DFT results

* YAl3N4 (yttrium aluminum nitride) (Cm), point defect Si(i), an ordered alloy: HSE06 (remark: the guest may have taken a host atom's site; this charge state isn't settled) d_min(Si–N), q = +4 1.71 Å, d_min(Si–N), q = +3 1.70 Å
* SrTiO3 with the perovskite structure, (110) film clamped to the lattice of SrNbO3, space group Cc: r²SCAN+rVV10 (remark: not checked against measurements) fraction of O character at the top of the valence band 0.98, proportion of the conduction band edge derived from titanium states 0.91, proportion of the conduction band edge derived from oxygen states 0.07
* TiBr4 (Pa-3): r²SCAN+rVV10//rev-vdW-DF2 (remark: not checked against measurements) formation free energy at 200 °C including harmonic vibrational contributions, with solid Ti and Br2 gas at 1 bar as reference states -1.297 eV atom⁻¹, formation free energy at 300 °C including harmonic vibrational contributions, with solid Ti and Br2 gas at 1 bar as reference states -1.242 eV atom⁻¹, formation free energy at 400 °C including harmonic vibrational contributions, with solid Ti and Br2 gas at 1 bar as reference states -1.188 eV atom⁻¹
* cluster of 5 Bi atoms on W(110), lowest form found, unreacted with the surface: r²SCAN+rVV10 (remark: this method missed its lab check; a larger cell may hold a lower, longer shape) reaction energy for cluster(N) → cluster(N−1) + isolated adatom, all adsorbed 0.05 eV
* beta-Si3N4 (P63/m), Al on Si's site, net spin 1 μB at charge 0 and 0 μB at charge -1: r²SCAN + one-dimensional multiphonon theory with HSE06 coupling (remark: from an extrapolated curve; near or past the s-wave limit, so it only shows fast capture; such values missed their lab check badly, and real capture can be far faster) hole capture cross section by direct multiphonon emission at 300 K for the defect in charge state -1 7e-14 cm²
* amorphous SiO2 with 4.1 OH per nm², reaction [C2H2N3]* + HfCp(NMe2)3 → NMe2* + [C2H2N3]Hf(C5H5)(NMe2)2 (HfCp(NMe2)3 = (cyclopentadienyl)tris(dimethylamido)hafnium) at a full inhibitor layer of 1,2,4-triazole (bound by triazole + OH* → C2H2N3* + H2O; 3.4 per nm²), less one molecule per cell,, 1.45 nm² cell, gas at 10 Pa: transition-state theory on rev-vdW-DF2//r²SCAN+rVV10 (remark: not checked against measurements; a higher saddle may lie on the way; an unconfirmed saddle; one patch of a glass that a learned potential made; the slab has a lower form; with estimated vibrations) log10[k(250 °C)/s⁻¹] for the adsorbed precursor state reacting 4.7
* amorphous 2:2:1 indium-gallium-zinc oxide, Ga atom (neighbours O at 1.83, 1.93, 1.93, 2.00 and 2.09 Å; nearest metal In at 3.06 Å; 4.19 Å from the defect) at interstitial H (charge 0; as H on metal; nearest metals Zn at 1.7 Å, Ga at 1.9 Å, In at 2.9 Å, Ga at 3.1 Å and In at 3.1 Å): r²SCAN (remark: a learned potential made the glass; the structure isn't a minimum in HSE06; this form is never the stable one in HSE06) s-like net spin within the atom's PAW radius -0.002 electrons, np↑ − np↓ within the atomic PAW sphere -0.001 electrons, local d spin magnetization in the PAW sphere 0.001 electrons
* transformation of Si(OH)3(OAl(OH)2(H2O)) into SiF(OH)3 and Al(OH)3(H2O) by reaction with HF under aqueous conditions, undissociated molecules at 1 mol/L in pure water, no explicit solvent: DLPNO-CCSD(T)/CBS//B3LYP-D4 plus ωB97M-V/SMD solvation (remark: checked against only a few measurements; the continuum hydrates HF too weakly) change in Gibbs energy on reaction at 25 °C -17.7 kJ/mol
* amorphous phase of Ru80B20, melt-quenched: r²SCAN on PBEsol geometries (remark: a learned potential made the glass) estimated proportion of the projected density of states (PDOS) at EF due to Ru 99 %, estimated proportion of the projected density of states (PDOS) at EF due to B 1 %
* monoclinic HfO2, Nb(Hf)–N(i) center, charge +4, C1 symmetry, local vibrational mode: the highest of 2: HSE06 at r²SCAN's lattice (remark: its lab check passed, but had no case like this) harmonic vibrational frequency 1060 cm^-1
* C2F4⁺ → C2F3⁺ + F (gas phase), parent molecule: tetrafluoroethylene: ωB97M-V//ωB97X-D3(BJ) (remark: not checked against measurements; a ground state's spin is unsure) ΔE of dissociation at 0 K 5.60 eV
* the reaction CCHCHCC* → CHCHCC* + C* on Al/Ir-terminated IrAl(110): optB88-vdW//rev-vdW-DF2 (remark: the same calculation in rev-vdW-DF2 missed its lab check; the barrier may be too low, as DFT didn't follow the whole path) reaction barrier measured from the adsorbed reactant 1.85 eV
* polar Pca2₁ phase of ZrO2 with 6.25 cat.% Cd and compensating vacancies on 3.12% of O sites, stress-free, one quasi-random Zr30Cd2O62 cell, lowest unconstrained path found for polarization reversal in 32 formula units: r²SCAN+rVV10 volume per cation site at the transition state 33.87 Å^3, calculated electronic band gap (at the transition state) 3.55 eV
* the reaction CH3NH* → CH3N* + H* on Al/Ni-terminated NiAl(110): r²SCAN+rVV10//rev-vdW-DF2 (remark: not checked against measurements) reaction energy for separately adsorbed reactants and products -0.35 eV
* the gas-phase ion-pair formation e⁻ + MoCl2Br → MoClBr⁺ + Cl⁻ + e⁻: B2GP-PLYP-D3(BJ)//ωB97X-D3(BJ) (remark: not checked against measurements) thermodynamic threshold energy at 0 K 8.91 eV
* clean Cu(111) surface versus an a-SiO2 surface with 4.1 OH groups per nm², initial uptake of (cyclopentadienyl)tris(dimethylamido)hafnium after the inhibitor aniline (100 Pa; a full layer wherever it stays), precursor at 10 Pa: transition-state theory on optB88-vdW//r²SCAN+rVV10 (no better than guessing on published processes) (remark: r2SCAN+rVV10 missed its lab check on sticking probabilities; first steps on ideal surfaces, not a film's selectivity; one patch of a glass that a learned potential made; the slab has a lower form; this approach missed its lab check on selectivity; uptake on Cu(111) is rough) base-10 logarithm of the uptake rate on Cu(111) relative to SiO2 at 150 °C -0.1, base-10 logarithm of the uptake rate on Cu(111) relative to SiO2 at 250 °C -0.8, base-10 logarithm of the uptake rate on Cu(111) relative to SiO2 at 350 °C -1.6
* amorphous 3:1:2 indium-gallium-zinc oxide, O atom (bonded to 3 In; 3.19 Å from the defect) at interstitial H (charge -1; as H on metal; nearest metals Ga at 1.7 Å, In at 1.9 Å, Zn at 2.2 Å, Ga at 3.0 Å and In at 3.4 Å): LAK on r²SCAN geometries (remark: such values missed their lab check; a learned potential made the glass; the structure isn't a minimum in HSE06; usually not the lowest form at this charge) ¹⁷O quadrupolar coupling constant C_Q 5.13 MHz
* polar orthorhombic (Pca21) Hf0.5Zr0.5O2 with Ge on 6.25% of the cation sites, (001) film at +1% biaxial strain, one quasi-random Hf15Zr15Ge2O64 cell, lowest unconstrained path found for polarization reversal in 32 formula units: LDA (remark: not checked against measurements; the path passes a structure below both polar states) polarization reversal barrier 14.3 meV per formula unit
* pristine Ru(0001), reaction Ru(tmm)(CO)3 → C7H5O3Ru* + H* (by C-H scission; Ru(tmm)(CO)3 = tricarbonyl(trimethylenemethane)ruthenium) at a full inhibitor layer of ethanethiol (bound by EtSH → C2H5S* + ½ H2; 6.3 per nm²), 1.57 nm² cell, gas at 10 Pa: transition-state theory on r²SCAN+rVV10 (remark: not checked against measurements; a higher saddle may lie on the way; assumes that the H is carried off; the inhibitors move aside, over an unknown barrier; with estimated vibrations) log10 of the net turnover frequency in s⁻¹ at 150 °C, neglecting competing reactions -31.2, log10 of the net turnover frequency in s⁻¹ at 250 °C, neglecting competing reactions -25.5, log10 of the net turnover frequency in s⁻¹ at 350 °C, neglecting competing reactions -21.6
* aqueous Si(GeH3)(OH)2-GeH3, before any attack on the bond shown by the dash: ωB97M-V/SMD//B3LYP-D4 Wiberg bond order between the central Si and the leaving Ge 0.91, intrinsic atomic orbital (IAO) charge on the Si center 1.14 e, IAO charge on the leaving Ge 0.15 e, HOMO level -9.090 eV, lowest unoccupied molecular orbital (LUMO) energy (state may be diffuse) 0.843 eV
* gas-phase dissociative ionization e⁻ + Al(allyl)Me2 → Al(allyl)Me + CH3⁺ + 2 e⁻: r²SCAN-D4//ωB97X-D3(BJ) (remark: not checked against measurements) thermodynamic threshold energy at 0 K 13.17 eV
* Si, F(i)–O(i) center, charge +1, atom: O with 2 Si at 1.61 to 1.66 Å, part of the defect: r²SCAN ΔSCF (remark: such values missed their lab check; one k-point can split like atoms by about 0.3 eV) O 1s binding energy minus that of interstitial oxygen in charge state 0 0.85 eV, initial-state contribution to the O 1s core-level shift relative to interstitial O in charge state 0 0.85 eV, final-state screening term in ΔEB(O 1s) relative to O_i(q = 0) 0.00 eV
* MgO (magnesium oxide), point defect B(O), charge +3, B relaxed off the site, like an interstitial beside a vacancy, no free-carrier scattering, 1e20 defects/cm³: r²SCAN + T-matrix and Boltzmann transport (remark: this method missed its lab check on dopants that give free carriers) κ_lat at 300 K with the defects modeled as pure mass disorder 53.4 W m⁻¹ K⁻¹
* rhombohedral AlLaO3 (R-3c), V(O)–V(O) center, in its lowest form at each charge: r²SCAN (remark: not checked against measurements) transition level ε(+1/0) measured from the VBM 3.20 eV